Computed values

SevenNet-l3i5 (machine-learned potential) gives a nanosheet of S5 Te1 Zr3 (remark: doubtful: the cell and its end members may not have kept one structure) an enthalpy of mixing from the two-dimensional end members ZrTe2 and ZrS2 of the same structure type of -11.20 meV atom⁻¹.